Simulation summary

BeSc<sub>2</sub>P<sub>2</sub>Se [P-6m2, hexagonal] by PET-OMat-S (machine-learned potential) → lowest zone-center optical phonon frequency (negative if imaginary) 58.13 cm^-1
AlTaO4 [Cmmm] by PET-OMAD-S (machine-learned potential) → lowest zone-center optical phonon frequency (negative if imaginary) 117.9 cm^-1
InTe [R3m, rhombohedral] by MACE-MPA-0+D3(BJ) (machine-learned potential) → lowest zone-center optical phonon frequency (negative if imaginary) 34.73 cm^-1
CSi<sub>3</sub>O<sub>8</sub> [C2/m, monoclinic] by MACE-MPA-0 (machine-learned potential) → lowest zone-center optical phonon frequency (negative if imaginary) -473.4 cm^-1
MgCd<sub>3</sub>S<sub>2</sub>Te<sub>2</sub> [P3m1, trigonal] by PET-OMAD-S (machine-learned potential) → lowest zone-center optical phonon frequency (negative if imaginary) 25.45 cm^-1
Ti<sub>2</sub>PdZn [P4/mmm, tetragonal] by PET-OMAD-S (machine-learned potential) (remark: doubtful: it relaxed to a cell whose proportions differ from the given one's by over 8%) → lowest zone-center optical phonon frequency (negative if imaginary) 127.9 cm^-1
cubic BaTiO<sub>3</sub> by PBEsol → lowest zone-center optical phonon frequency (negative if imaginary) -198.7 cm^-1, average high-frequency dielectric constant 6.802, zero-frequency electronic refractive index (directional average) 2.608, refractive index difference n<sub>e</sub> − n<sub>o</sub> 0.000; vs measured: refractive index = 2.4 (cubic perovskite, single crystal); BaTiO3 (P4mm): electronic permittivity = 5.4; BaTiO3 (phase not stated): size of the birefringence = 0.061 (single crystal, at 546 nm, melt-grown, ferroelectric phase)
ZnGeN2 [R3m] by PW91 → lowest zone-center optical phonon frequency (negative if imaginary) 119.4 cm^-1
Li2SnTeO6 [R3] by PBE → lowest zone-center optical phonon frequency (negative if imaginary) 181.1 cm^-1, average high-frequency dielectric constant 4.437, zero-frequency electronic refractive index (directional average) 2.106
Ru<sub>4</sub>GeSi [P-6m2, hexagonal] by MACE-MPA-0 (machine-learned potential) → lowest zone-center optical phonon frequency (negative if imaginary) -93.27 cm^-1
CaLa<sub>2</sub>S<sub>4</sub> [I-42d, tetragonal], +1% (001) biaxial strain by PBEsol → lowest zone-center optical phonon frequency (negative if imaginary) 86.05 cm^-1, average high-frequency dielectric constant 7.789, zero-frequency electronic refractive index (directional average) 2.791, refractive index difference n<sub>e</sub> − n<sub>o</sub> 0.030; vs measured: unstrained CaLa2S4 (I-43d): refractive index = 2.6 (single crystal, long-wavelength electronic limit n_inf, extrapolated)
GeS [R3m] by PBEsol → lowest zone-center optical phonon frequency (negative if imaginary) 79.47 cm^-1